Calculated properties

formula	symmetry	system	method	²⁵Mg NQCC [MHz]	spin-up minus spin-down electron count in the atom's Voronoi cell [electrons]
MgO	Fm-3m	B-B pair ($\mathrm{B_{Mg}}$–$\mathrm{B_{Mg}}$), charge -1, spin 1/2, about C2v symmetry, nucleus: Mg with 6 O at 2.03 to 2.18 Å, 2.67 Å from the atom with the most spin, mean of 4 alike	DD-PBE0 on HSE06 geometries	5.72	0.002